crystal  space group  system  method  remark  result
BaVO3Cl  Pnma, No. 62  N(O) (2-fold site), 1 in 24  r2SCAN+D3(BJ)-ATM  doubtful  theoretical largest E_g near the Fermi energy 1.174 eV
NbAu2  P6/mmm, No. 191  Cd(Nb), 1 in 9  PET-OMat-S (machine-learned potential)  -  substitution energy E_sub 0.97 eV
Hf3Si2  P4/mbm, No. 127  Ru(Hf) (4-fold site), 1 in 24  GGA-PBEsol  -  substitution energy E_sub 0.44 eV
MoZn3  Pm-3m, No. 221  Vac(Zn)⁰, 32-atom cell, Zn-rich  r2SCAN+SOC  doubtful  formation energy 1.80 eV
AgBr  -  (110) slab, about 14 Å thick, with Rb for the outermost Ag  GGA-PBEsol  -  mean nearest-neighbour (NN) spacing 2.842 angstrom; vertical distance between the top and bottom atoms 13.42 angstrom; first-neighbor distance from a substitutional site to the film's host atoms 2.929 angstrom
Au2Ag  Fddd, No. 70  Cd(Ag), 1 in 8  OFR2  doubtful: it includes the strain energy of another functional's geometry  substitution energy E_sub -0.37 eV
Hf5Zr3C8  P3m1, No. 156  Vac(C)⁰ (site 8 of 8), 48-atom cell  r2SCAN+SOC  -  near-Fermi-level density of states (DOS, window half-width ≈ 0.4 eV) 0.224 states/eV per atom
PtNiF2  R-3m, No. 166  F(i)⁰, 36-atom cell  LDA  -  near-Fermi-level density of states (DOS, window half-width ≈ 0.4 eV) 0.835 states/eV per atom; spin polarization around the Fermi energy -16.41 %; net spin magnetisation per cell 18.07 Bohr magnetons; maximum atom-resolved spin moment 1.578 Bohr magnetons
HfSe3  P21/m, No. 11  two-dimensional crystal, 2 layers  LDA  -  theoretical min. direct gap 0.492 eV
Nb5Si3  P63/mcm, No. 193  Pb(Si), 1 in 12  MACE-MPA-0 (machine-learned potential)  -  substitution energy E_sub 2.97 eV
Ga2SiS  I-42d, No. 122  -  BEEF-vdW  -  electron band mass 0.11 mₑ
NbNi2  I4/mmm  (001) surface, 3.9 Å film  LDA  -  WF 5.24 eV